Compound & Space group & System & Functional & Average Si–O bond length over 6 bonds to the defect Si [Å] \\
\hline
rhombohedral lanthanum aluminate & R-3c & (Ca_La–Si_Al) defect complex, charge 0, C1 symmetry & RPBE at r2SCAN's lattice & 1.820 \\